MgLa3In12 [No. 123], Sr on the La site (site 1 of 2), 1 in 6 / PET-OMat-S (machine-learned potential) / substitution energy: 0.75 eV
InAl2P3 [No. 156], Zn on the Al site (site 4 of 4), 1 in 16 / MACE-MPA-0 (machine-learned potential) / substitution energy: 0.65 eV
Sn5Ge7 [No. 115], B on the Ge site (site 4 of 4), 1 in 14 / PBEsol / substitution energy: 0.99 eV
Mg3Cd4Se2Te5 [No. 1], Hg on the Cd site (site 1 of 4), 1 in 8 / LDA (remark: doubtful: it includes the strain energy of another functional's geometry) / substitution energy: 0.43 eV
K2MnGeF6 [No. 148], Al on the Ge site, 1 in 4 / PBEsol / substitution energy: -2.56 eV
Hf3Sn2S3Se7 [No. 156], Sb on the S site (site 2 of 3), 1 in 9 / PET-OMat-S (machine-learned potential) (remark: doubtful: it includes the strain energy of another functional's geometry) / substitution energy: 3.08 eV
L12 Pt3Sn [Pm-3m], Al substituting for Pt, 1 in 24 / r²SCAN+D3(BJ) / substitution energy: -0.48 eV
Ti2Sn2S5Se3 [No. 8], N on the S site (site 3 of 4), 1 in 10 / HSE06 (remark: doubtful: it includes the strain energy of another functional's geometry) / substitution energy: 2.38 eV
ordered GaAs0.625Sb0.375 [No. 25], Ge on the As site (site 1 of 4), 1 in 10 / MS-PBEl (remark: doubtful: it includes the strain energy of another functional's geometry) / substitution energy: 0.93 eV
Mg2CoSn [P63/mmc], In substituting for Sn, 1 in 8 / MACE-MPA-0 (machine-learned potential) / substitution energy: 0.38 eV
AuCuInSn3 [P3m1], Bi substituting for Sn (site 4 of 6), 1 in 18 / r2SCAN / substitution energy: 0.21 eV
GeCu2O4 [No. 15], Ti on the Ge site, 1 in 4 / r²SCAN+rVV10 / substitution energy: -4.24 eV
ferroelectric lithium metatantalate, Na on the Li site, 1 in 8 / HSE06 (remark: doubtful: it includes the strain energy of another functional's geometry) / substitution energy: 0.78 eV
potassium copper trifluoride (KCuF3) [No. 221], Fe on the Cu site, 1 in 7 / r2SCAN (remark: doubtful: the cells may be in different spin or electronic states, so their differences needn't come from the stated change) / substitution energy: -3.76 eV
HfTiAsP [No. 164], Pb on the As site, 1 in 8 / PBEsol / substitution energy: 2.42 eV
W4Ni3 [No. 1], Mo on the W site (site 2 of 4), 1 in 16 / WC (remark: doubtful: it includes the strain energy of another functional's geometry) / substitution energy: -0.18 eV
Ti2Ag [No. 139], Sb on the Ag site, 1 in 9 / PET-OMat-S (machine-learned potential) / substitution energy: -0.79 eV
Ba2ZnO3 [No. 15], C on the O site (site 1 of 4), 1 in 12 / HSE06 / substitution energy: 7.27 eV
orthorhombic ZnSiN2 [Pna21], Sn substituting for Si, 1 in 8 / HSE06 / substitution energy: 4.29 eV
BeZnS2 [No. 115], Cl on the S site, 1 in 16 / r2SCAN / substitution energy: 2.43 eV
Zr2Pd9Ga [No. 123], Hf on the Zr site, 1 in 4 / PET-OMAD-S (machine-learned potential) / substitution energy: -0.15 eV
Cd3Zn5S5Se3 [No. 6], I on the Se site (next to 3 Cd and 1 Zn), 1 in 6 / HSE06 (remark: doubtful: it includes the strain energy of another functional's geometry) / substitution energy: 2.09 eV
Sr2Ca6Ir [No. 225], Pd on the Ir site, 1 in 4 / PBEsol / substitution energy: -0.40 eV
tetragonal lead tetroxide, Cd on the Pb site (3-fold site), 1 in 12 / r²SCAN+rVV10 / substitution energy: 0.63 eV
Hf5Ga [No. 65], Li on the Ga site, 1 in 6 / mBEEF (remark: doubtful: it includes the strain energy of another functional's geometry) / substitution energy: 1.97 eV
Pt9Pd2Au [No. 123], Ni on the Pt site (site 3 of 4), 1 in 36 / r2SCAN / substitution energy: -0.08 eV
CaPd2Sb [No. 62], Zr on the Ca site, 1 in 8 / PBEsol / substitution energy: 0.74 eV
Ba2VN3 [No. 64], P on the N site (site 2 of 3), 1 in 12 / LDA (remark: doubtful: it includes the strain energy of another functional's geometry) / substitution energy: 1.24 eV
In6AlSb7 [I-4m2], Ga substituting for In (site 1 of 3), 1 in 12 / r²SCAN+SOC (remark: doubtful: it includes the strain energy of another functional's geometry) / substitution energy: 0.10 eV
Y4CuSeS2 [No. 10], Ta on the Y site (next to 2 Cu, 3 S and 1 Se), 1 in 16 / r2SCAN / substitution energy: 3.05 eV
Ga7P3As3Sb [No. 160], In on the Ga site (site 5 of 7), 1 in 21 / PBEsol (remark: doubtful: it relaxed to a cell whose proportions differ from the given one's by over 8%) / substitution energy: 0.27 eV
ε-iron monosilicide [No. 198], Zn on the Si site, 1 in 16 / PBEsol (remark: doubtful) / substitution energy: 2.01 eV